crystal	symmetry	system	method	result
geikielite (magnesium titanate)	-	substitutional Pd on the Ti site, on 1 of 8 sublattice sites	PBEsol	ΔE_sub 8.52 eV
CaH12O6Cl2	P321	substitutional N on the O site (3-fold site), on 1 of 12 sublattice sites	r2SCAN	cell spin magnetic moment 1 Bohr magnetons
rubidium ozonide (RbO3)	P21/c	(001) surface plane, thickness t = 7.4 Å	r2SCAN	EA 3.55 eV
NbV4B6	Cmmm	substitutional Mo on the vanadium site (site 2 of 2), on 1 of 16 sublattice sites	HSE06	N(E) within ~0.4 eV of EF 0.283 states/eV per atom
ordered Mg0.4Cd0.6S0.2Te0.8	Cm	-	r2SCAN	calculated Eg (direct) 1.711 eV
(110)-oriented WCo2Al surface	P4/mmm	thickness t = 7.6 Å	HSE06	work function φ 4.77 eV
FeCo4Ga3	R-3m	-	r2SCAN	unit-cell edge length a 4.017 Å; c-axis length 19.86 Å
(110)-oriented Hf2FeCu surface	Fm-3m	thickness t = 4.5 Å	r2SCAN	surface energy 1.91 J m-2
Nb9Ni2Pt16	C2/m	middle pair	r2SCAN	N(E) within ~0.4 eV of EF 0.560 states/eV per atom; defect–defect interaction energy (negative if attractive) -0.052 eV
RbCrVCl6	P312	(11-20) surface, 9.3 Å film	HSE06	EA 4.96 eV
TaFePt2	I4/mmm	neutral Ta-on-Pt antisite, 36-atom simulation cell	EV93	N(E) within ~0.4 eV of EF 0.655 states/eV per atom; spin polarization P close to the Fermi level -30.88 %; cell spin magnetic moment 20.23 Bohr magnetons; max. atomic spin moment ms 2.600 Bohr magnetons
La3AuGa3Ge2	P31m	substitutional Hg on the Au site, on 1 of 6 sublattice sites	HSE06	N(E) within ~0.4 eV of EF 0.369 states/eV per atom